Simulation summary

Cs2GeICl3 (Pnma)
functional: r2SCAN
calculated VBM–CBM gap: 2.85 eV

monoclinic ordered GeSe0.5S0.5 (P2_1/m), start: r²SCAN
functional: G0W0's levels and their symmetry (from r2SCAN, with HSE06's spin-orbit coupling)
G0W0 class margin: 0.26 eV
E_inv (G0W0, negative for inverted bands): 0.26 eV